Computed values

With r2SCAN, we obtain for tetragonal Mn1 Ni2 Si1 [I-4m2, no. 119] a magnetic moment per atom of 0.00 μB per atom.
With r2SCAN+U, we obtain for monoclinic Na1 O2 V1 [C2/m, no. 12] a magnetic moment per atom of 0.00 μB per atom.
Calculations on Cu2CoGeS4 [I-42m] with r2SCAN yield a magnetic moment per atom of 0.00 μB per atom.
Calculations on monoclinic Cs1 F6 Mo1 Na2 [P21/c, no. 14] with r2SCAN+U yield a magnetic moment per atom of 0.30 μB per atom.
Calculations on YCo4Al8 [I4/mmm] with r2SCAN yield a magnetic moment per atom of 0.23 μB per atom.
Calculations on tetragonal ordered Hf0.5Zr0.5CoIrZn [P-4m2, no. 115] with r2SCAN yield a magnetic moment per atom of 0.00 μB per atom.
With r2SCAN, we obtain for Rb2CeNpO6 [Fm-3m] a magnetic moment per atom of 0.00 μB per atom.
With r2SCAN+rVV10, we obtain for monoclinic Br8 Na2 Os1 Tl1 [P2/m, no. 10] a magnetic moment per atom of 0.00 μB per atom.